DFT results

Crystal; System; Method; Remark; Result
amorphous In-Ga mixed oxide with a molar In-to-Ga ratio of 1:5; "H that isn't a hydroxyl's at an O vacancy holding one H (charge 0; with one electron trapped on metals)"; LAK on r2SCAN geometries; "not checked against measurements; a learned potential made the glass; such forms are almost never the stable ones; some sites may ionize in a larger cell; some sites aren't minima in HSE06; some sites have a separate and much higher structure than the next lower charge's"; "mean value of the isotropic ¹H hyperfine parameter over 25 sites 45 MHz; minimum isotropic ¹H hyperfine coupling constant over 25 sites 3.0 MHz; highest ¹H isotropic hyperfine coupling A_iso among 25 sites 264 MHz; 1σ spread in A_iso(¹H) across 25 sites 61 MHz; isotropic ¹H hyperfine coupling, mean over the 6 sites where it's bonded to 1 Ga 45 MHz; isotropic ¹H hyperfine coupling, mean over the 9 sites where it's bonded to 2 Ga 27 MHz"
a-InGaZnO4 model prepared by cooling at 3 K/ps; "H atom (neighbours Zn at 1.52 Å (which has 3 O), Zn at 2.11 Å (4 O); nearest O at 2.14 and 2.54 Å) at an O vacancy with one H 2.8 Å away (charge 0; as H on metal; the missing O was bonded to 1 Ga and 3 Zn; the metals nearest to the vacant site are Zn at 1.9 Å, In at 2.2 Å, Zn at 2.6 Å, Zn at 2.7 Å and Zn at 3.1 Å)"; LAK on r2SCAN geometries; "not checked against measurements; a learned potential made the glass; it may ionize in a larger cell; this form is never the stable one in HSE06"; "¹H isotropic hyperfine coupling constant 39.1 MHz; ¹H A-tensor principal value (smallest by absolute value) 37.7 MHz; principal ¹H hyperfine coupling constant of intermediate magnitude 38.3 MHz; A_max(¹H) (hyperfine principal value of largest magnitude) 41.2 MHz"
amorphous In-Ga oxide (In:Ga = 3:1); "H that isn't a hydroxyl's at an O vacancy holding one H (charge 0; with one electron trapped on metals)"; LAK on r2SCAN geometries; "not checked against measurements; a learned potential made the glass; such forms are almost never the stable ones; some sites may ionize in a larger cell"; "mean value of the isotropic ¹H hyperfine parameter over 6 sites 28 MHz; minimum isotropic ¹H hyperfine coupling constant over 6 sites 2.0 MHz; highest ¹H isotropic hyperfine coupling A_iso among 6 sites 85 MHz; 1σ spread in A_iso(¹H) across 6 sites 30 MHz"
amorphous Ga-Zn mixed oxide with a molar Ga-to-Zn ratio of 1:5; "H atom (neighbours Zn at 1.64 Å (which has 2 O), Zn at 2.25 Å (4 O); nearest O at 2.83 and 2.85 Å) at an O vacancy holding one H (charge 0; as H on metal; the missing O was bonded to 4 Zn; nearest metals Zn at 1.9 Å, Zn at 2.0 Å, Zn at 2.1 Å, Zn at 2.4 Å and Zn at 3.6 Å)"; HSE06 on r2SCAN geometries; "not checked against measurements; a learned potential made the glass; this form is never the stable one in HSE06"; "¹H isotropic hyperfine coupling constant 72.4 MHz; ¹H A-tensor principal value (smallest by absolute value) 69.8 MHz; principal ¹H hyperfine coupling constant of intermediate magnitude 70.6 MHz; A_max(¹H) (hyperfine principal value of largest magnitude) 76.8 MHz"